Simulation summary

r²SCAN with half a core hole run on amorphous mixed oxide of indium, gallium and zinc in the atomic proportions 1:1:2, hydroxyl's O at interstitial H (charge +1) (remark: such values missed their lab check; a learned potential made the glass; some sites include a lasting rearrangement of the glass) finished: site-averaged oxygen K-edge X-ray absorption onset for the 3 atoms bound to 1 indium and 2 zinc (taken at 0.25 Mb after 1 eV broadening and calibration to the experimental peak of ZnO) = 533.86 eV, O K-edge XAS centroid (528–548 eV, 1 eV broadening, calibrated to the measured ZnO peak, averaged over 16 sites) = 540.03 eV, lowest of 16 site-resolved oxygen K-edge absorption centroids (taken from 528 to 548 eV, spectra broadened by 1 eV and calibrated to the experimental ZnO peak) = 539.63 eV, highest O K-edge XAS centroid among 16 sites (528–548 eV window, 1 eV broadening, aligned to the experimental peak of ZnO) = 540.52 eV, 1σ of the O K-edge XANES centroid (N = 16 sites) = 0.25 eV, average centre of mass of the K-edge X-ray absorption spectra of the 3 oxygen atoms bound to 1 Ga and 1 Zn, taken between 528 and 548 eV with 1 eV broadening on an energy axis calibrated to the measured ZnO peak = 540.18 eV
LAK with a full core hole on r²SCAN geometries run on amorphous InGaZnO4 of low density (4.75 g/cm³), mean spectrum of 8 random O atoms, defect-free, quenched sample 4, 1 eV broadening, energy scale calibrated to ZnO's measured peak (remark: such values missed their lab check; a learned potential made the glass) finished: O K-edge absorption onset at a cross section of 0.25 Mb = 531.57 eV, O K-edge absorption centroid position in the 528–548 eV window = 538.47 eV, O K-edge XAS peak position (only peak) = 534.3 eV
r²SCAN with half a core hole run on amorphous In₂O₃ (a-In₂O₃), O atom (neighbours In at 2.07 Å (which has 6 O), In at 2.24 Å (6 O), In at 2.25 Å (6 O), In at 2.28 Å (6 O)), quenched structure 4, no defects, broadening of 1 eV, energy axis shifted so the ZnO peak matches experiment (remark: such values missed their lab check; a learned potential made the glass) finished: O K-edge absorption onset at a cross section of 0.25 Mb = 531.15 eV, O K-edge absorption centroid position in the 528–548 eV window = 538.32 eV, E_peak (O K-edge XAS, peak 1 of 3) = 533.6 eV, photon energy of O K-edge absorption peak 2 of 3 = 537.6 eV, oxygen K-edge NEXAFS peak position (3rd peak out of 3) = 544.5 eV
r²SCAN with a full core hole run on amorphous mixed oxide of indium, gallium and zinc in the atomic proportions 2:1:2, O atom (neighbours Zn at 1.98 Å (which has 4 O), Zn at 2.03 Å (4 O), In at 2.18 Å (6 O), In at 2.23 Å (6 O)), quenched structure 2, no defects, broadening of 1 eV, energy axis shifted so the ZnO peak matches experiment (remark: such values missed their lab check; a learned potential made the glass) finished: O K-edge absorption onset at a cross section of 0.25 Mb = 531.83 eV, O K-edge absorption centroid position in the 528–548 eV window = 538.37 eV, E_peak (O K-edge XAS, peak 1 of 2) = 533.9 eV, photon energy of O K-edge absorption peak 2 of 2 = 537.1 eV
r²SCAN with half a core hole run on amorphous In-Ga-Zn oxide (In:Ga:Zn = 4:1:1), O atom (neighbours Ga at 1.88 Å (which has 5 O), Ga at 1.94 Å (5 O), Zn at 2.13 Å (6 O), In at 2.49 Å (6 O)), defect-free, quenched sample 2, 1 eV broadening, energy scale calibrated to ZnO's measured peak (remark: such values missed their lab check; a learned potential made the glass) finished: O K-edge absorption onset at a cross section of 0.25 Mb = 532.46 eV, O K-edge absorption centroid position in the 528–548 eV window = 538.92 eV, E_peak (O K-edge XAS, peak 1 of 3) = 535.0 eV, photon energy of O K-edge absorption peak 2 of 3 = 538.7 eV, oxygen K-edge NEXAFS peak position (3rd peak out of 3) = 544.6 eV
r²SCAN with half a core hole run on amorphous mixed oxide of indium, gallium and zinc in the atomic proportions 1:3:2, O atom (neighbours Ga at 1.85 Å (which has 4 O), Zn at 1.92 Å (4 O), Zn at 1.93 Å (4 O)), quenched structure 2, no defects, broadening of 1 eV, energy axis shifted so the ZnO peak matches experiment (remark: such values missed their lab check; a learned potential made the glass) finished: O K-edge absorption onset at a cross section of 0.25 Mb = 531.97 eV, O K-edge absorption centroid position in the 528–548 eV window = 539.00 eV, E_peak (O K-edge XAS, peak 1 of 3) = 534.7 eV, photon energy of O K-edge absorption peak 2 of 3 = 536.8 eV, oxygen K-edge NEXAFS peak position (3rd peak out of 3) = 543.4 eV
r²SCAN with a full core hole run on amorphous mixed oxide of indium, gallium and zinc in the atomic proportions 1:2:1, O atom (of a hydroxyl; neighbours Zn at 1.92 Å (which has 4 O), Zn at 1.99 Å (5 O); H at 0.964 Å; 0.96 Å from the defect) at interstitial H (charge +1; as a hydroxyl; nearest metals Zn at 2.4 Å, Zn at 2.5 Å, Zn at 2.7 Å, Ga at 3.1 Å and Ga at 3.1 Å), broadening of 1 eV, energy axis shifted so the ZnO peak matches experiment (remark: such values missed their lab check; a learned potential made the glass) finished: O K-edge absorption onset at a cross section of 0.25 Mb = 533.10 eV, O K-edge absorption centroid position in the 528–548 eV window = 539.17 eV, E_peak (O K-edge XAS, peak 1 of 2) = 535.7 eV, photon energy of O K-edge absorption peak 2 of 2 = 539.2 eV
LAK with a full core hole on r²SCAN geometries run on amorphous mixed oxide of indium, gallium and zinc in the atomic proportions 3:1:1, O atom (neighbours Ga at 2.05 Å (which has 5 O), Zn at 2.05 Å (4 O), In at 2.11 Å (5 O), In at 2.12 Å (5 O)), quenched structure 3, no defects, broadening of 1 eV, energy axis shifted so the ZnO peak matches experiment (remark: such values missed their lab check; a learned potential made the glass) finished: O K-edge absorption onset at a cross section of 0.25 Mb = 532.04 eV, O K-edge absorption centroid position in the 528–548 eV window = 538.43 eV, E_peak (O K-edge XAS, peak 1 of 3) = 534.5 eV, photon energy of O K-edge absorption peak 2 of 3 = 538.7 eV, oxygen K-edge NEXAFS peak position (3rd peak out of 3) = 544.7 eV
r²SCAN with half a core hole run on amorphous mixed oxide of indium, gallium and zinc in the atomic proportions 1:1:4, O atom (neighbours Ga at 1.85 Å (which has 4 O), Zn at 2.01 Å (4 O), Zn at 2.01 Å (5 O), Zn at 2.03 Å (4 O)), quenched structure 4, no defects, broadening of 1 eV, energy axis shifted so the ZnO peak matches experiment (remark: such values missed their lab check; a learned potential made the glass) finished: O K-edge absorption onset at a cross section of 0.25 Mb = 532.61 eV, O K-edge absorption centroid position in the 528–548 eV window = 539.02 eV, E_peak (O K-edge XAS, peak 1 of 2) = 535.0 eV, photon energy of O K-edge absorption peak 2 of 2 = 537.4 eV
r²SCAN with a full core hole run on a-In-Ga-O (cation ratio In:Ga = 3:1), O atom (neighbours In at 2.13 Å (which has 5 O), In at 2.16 Å (6 O), In at 2.22 Å (5 O), In at 2.31 Å (6 O)), quenched structure 3, no defects, broadening of 1 eV, energy axis shifted so the ZnO peak matches experiment (remark: such values missed their lab check; a learned potential made the glass) finished: O K-edge absorption onset at a cross section of 0.25 Mb = 531.68 eV, O K-edge absorption centroid position in the 528–548 eV window = 538.18 eV, E_peak (O K-edge XAS, peak 1 of 4) = 533.3 eV, photon energy of O K-edge absorption peak 2 of 4 = 536.0 eV, oxygen K-edge NEXAFS peak position (3rd peak out of 4) = 539.1 eV, position of the 4th of 4 absorption peaks at the O K edge = 546.2 eV
r²SCAN with a full core hole run on amorphous Ga₂O₃ (a-Ga₂O₃), O atom (neighbours Ga at 1.86 Å (which has 5 O), Ga at 1.90 Å (5 O), Ga at 1.91 Å (4 O)), quenched structure 1, no defects, broadening of 1 eV, energy axis shifted so the ZnO peak matches experiment (remark: such values missed their lab check; a learned potential made the glass) finished: O K-edge absorption onset at a cross section of 0.25 Mb = 532.91 eV, O K-edge absorption centroid position in the 528–548 eV window = 539.23 eV, E_peak (O K-edge XAS, peak 1 of 3) = 534.4 eV, photon energy of O K-edge absorption peak 2 of 3 = 538.1 eV, oxygen K-edge NEXAFS peak position (3rd peak out of 3) = 542.7 eV
r²SCAN with a full core hole run on amorphous mixed oxide of indium, gallium and zinc in the atomic proportions 10:1:1, O atom (neighbours Ga at 1.90 Å (which has 4 O), In at 2.09 Å (5 O), In at 2.29 Å (6 O), In at 2.29 Å (4 O); 2.69 Å from the defect) at an O vacancy (charge 0; the missing O was bonded to 3 In; nearest metals In at 2.0 Å, In at 2.1 Å, In at 2.3 Å, In at 2.9 Å and Zn at 3.2 Å), broadening of 1 eV, energy axis shifted so the ZnO peak matches experiment (remark: such values missed their lab check; a learned potential made the glass; it may ionize in a larger cell) finished: O K-edge absorption onset at a cross section of 0.25 Mb = 531.55 eV, O K-edge absorption centroid position in the 528–548 eV window = 538.27 eV, E_peak (O K-edge XAS, peak 1 of 3) = 532.6 eV, photon energy of O K-edge absorption peak 2 of 3 = 534.3 eV, oxygen K-edge NEXAFS peak position (3rd peak out of 3) = 537.2 eV